In vacancy decorated with 2 H atoms close to the a-Al2O3/bixbyite-In2O3(001) interface, 3.7 Å away from interface 1, within the bixbyite In2O3 by DFT-HSE06 (remark: one site in one model; shallow levels aren't counted) => charge state of lowest formation energy with EF at the VBM of In2O3 in the bixbyite structure 2 e, thermodynamically stable charge state q at EF = Ec of bixbyite In2O3 -1 e